DFT results

Formula; Case; Functional; Remark; Quadrupole coupling C_Q of ⁷¹Ga [MHz]; Field-gradient asymmetry η
amorphous InGaZnO4; Ga atom (bonded to 4 O at 1.82 to 1.86 Å), defect-free, quenched sample 5; DFT (r2SCAN); "such values missed their lab check; a learned potential made the glass"; 10.6; 0.50